bare Cu(111) versus amorphous HfO2 with 6.7 OH per nm², initial uptake of HfI4 after the inhibitor 3-hexyne (100 Pa; a full layer wherever it stays), precursor at 10 Pa / transition-state theory on rev-vdW-DF2//r2SCAN+rVV10 (no better than guessing on published processes) (remark: this method missed its lab check on sticking probabilities; first steps on ideal surfaces, not a film's selectivity; one patch of a glass that a learned potential made; the limits are for a further step that takes 1 s or no time; this approach missed its lab check on selectivity; uptake on Cu(111) is rough; uptake on HfO2 may be too high) / lower limit of log10 of the uptake rate on Cu(111) over that on HfO2 (250 °C) -9.7 / upper limit of log10 of the uptake rate on Cu(111) over that on HfO2 (250 °C) 0.0